## Br5K2Ni in P4/mmm
LDA results
remark: doubtful
largest spin moment on one atom: 0.000 μB

## Au4MnY, film, in (110) orientation,, approx. thickness 8 Å, Cu instead of the outermost Au
PBEsol results
largest spin moment on one atom: 4.075 μB

## SrCaMnSe3 in Cmcm
PBEsol+SOC results
remark: not the ground state
largest spin moment on one atom: 4.118 μB
largest orbital moment on one atom, in size: 0.021 μB

## triclinic CuWO4 in P-1, (100) surface, 4.6 Å film
HSE06 results
remark: not the ground state; doubtful: differences from other cells or methods may come from unequal k-meshes, smearings or other settings
largest spin moment on one atom: 0.285 μB

## double perovskite La2NiO6Pt, (010) face, 5.7 Å thick film
r2SCAN results
largest spin moment on one atom: 0.795 μB

## In6Al2P5As3 in P1, neutral In vacancy (site 2 of 6), 32-atom cell
LDA results
largest spin moment on one atom: 0.296 μB

## GeSSb4Te6 in P-3m1, Ti_Sb (next to 6 Te), site fraction 1/16
r2SCAN+rVV10 results
remark: doubtful: the run may have ended in a false, metastable or unconverged electronic or spin state
largest spin moment on one atom: 1.028 μB

## K2CuO2 in I4/mmm, (100) surface, 7.7 Å film
HSE06 results
largest spin moment on one atom: 0.535 μB